Calculated properties

1. Ag1 Ga1 In2 in Amm2, orthorhombic: r2SCAN imaginary part of the interband dielectric function at 3 eV 7.7, imaginary part of the interband dielectric function at 5 eV 2.1
2. Ag1 Al6 Zn1 in Amm2, orthorhombic: r2SCAN imaginary part of the interband dielectric function at 0.5 eV 152, imaginary part of the interband dielectric function at 0.75 eV 55, imaginary part of the interband dielectric function at 1 eV 28, imaginary part of the interband dielectric function at 1.25 eV 23, imaginary part of the interband dielectric function at 1.5 eV 25, imaginary part of the interband dielectric function at 2 eV 25
3. Au3 Tm1 in Pmmn, orthorhombic: r2SCAN imaginary part of the interband dielectric function at 0.5 eV 66, imaginary part of the interband dielectric function at 0.75 eV 68, imaginary part of the interband dielectric function at 1 eV 34, imaginary part of the interband dielectric function at 1.25 eV 24, imaginary part of the interband dielectric function at 1.5 eV 18, imaginary part of the interband dielectric function at 2 eV 15
4. Ga3 Ni2 Zr1 in P6/mmm, hexagonal: r2SCAN imaginary part of the interband dielectric function at 0.5 eV 31, imaginary part of the interband dielectric function at 0.75 eV 19, imaginary part of the interband dielectric function at 1 eV 17, imaginary part of the interband dielectric function at 1.25 eV 16, imaginary part of the interband dielectric function at 1.5 eV 17, imaginary part of the interband dielectric function at 2 eV 19
5. Mg2HfIr3 in Cmmm: r2SCAN imaginary part of the interband dielectric function at 0.5 eV 31, imaginary part of the interband dielectric function at 0.75 eV 15, imaginary part of the interband dielectric function at 1 eV 15, imaginary part of the interband dielectric function at 1.25 eV 20, imaginary part of the interband dielectric function at 1.5 eV 28, imaginary part of the interband dielectric function at 2 eV 17
6. Ca2RuIr3Ge4 in P-4m2: r2SCAN imaginary part of the interband dielectric function at 0.5 eV 52, imaginary part of the interband dielectric function at 0.75 eV 42, imaginary part of the interband dielectric function at 1 eV 29, imaginary part of the interband dielectric function at 1.25 eV 25, imaginary part of the interband dielectric function at 1.5 eV 23, imaginary part of the interband dielectric function at 2 eV 19
7. Al4 Cu7 Zn1 in P-1, triclinic: r2SCAN imaginary part of the interband dielectric function at 0.5 eV 73, imaginary part of the interband dielectric function at 0.75 eV 33, imaginary part of the interband dielectric function at 1 eV 16, imaginary part of the interband dielectric function at 1.25 eV 15, imaginary part of the interband dielectric function at 1.5 eV 21, imaginary part of the interband dielectric function at 2 eV 23
8. Ag4 Al1 In2 Sr1 in R-3m, rhombohedral: r2SCAN imaginary part of the interband dielectric function at 3 eV 8.9, imaginary part of the interband dielectric function at 5 eV 2.5
9. La2Pt4GaGe3 in P-4m2: r2SCAN imaginary part of the interband dielectric function at 3 eV 8.1, imaginary part of the interband dielectric function at 5 eV 8.3
10. Ni6 Sn1 Ta1 in P4/mmm, tetragonal: r2SCAN imaginary part of the interband dielectric function at 3 eV 18, imaginary part of the interband dielectric function at 5 eV 9.0
11. Cs7Au5H2 in Immm: r2SCAN imaginary part of the interband dielectric function at 3 eV 0.49, imaginary part of the interband dielectric function at 5 eV 4.2
12. Al4 Cu1 Ni3 in P4/mmm, tetragonal: r2SCAN imaginary part of the interband dielectric function at 3 eV 10, imaginary part of the interband dielectric function at 5 eV 9.3
13. Nb3 S1 Se3 in P63/m, hexagonal: r2SCAN imaginary part of the interband dielectric function at 3 eV 8.5, imaginary part of the interband dielectric function at 5 eV 9.9
14. ZrTi in Pmc21: r2SCAN imaginary part of the interband dielectric function at 3 eV 15, imaginary part of the interband dielectric function at 5 eV 7.8
15. Ge3 La2 Pt4 Zn1 in P-4m2, tetragonal: r2SCAN imaginary part of the interband dielectric function at 0.5 eV 71, imaginary part of the interband dielectric function at 0.75 eV 48, imaginary part of the interband dielectric function at 1 eV 28, imaginary part of the interband dielectric function at 1.25 eV 21, imaginary part of the interband dielectric function at 1.5 eV 18, imaginary part of the interband dielectric function at 2 eV 13
16. Mg1 S4 Y8 in I4/m, tetragonal: r2SCAN+rVV10 imaginary part of the interband dielectric function at 0.5 eV 36, imaginary part of the interband dielectric function at 0.75 eV 40, imaginary part of the interband dielectric function at 1 eV 30, imaginary part of the interband dielectric function at 1.25 eV 18, imaginary part of the interband dielectric function at 1.5 eV 12, imaginary part of the interband dielectric function at 2 eV 11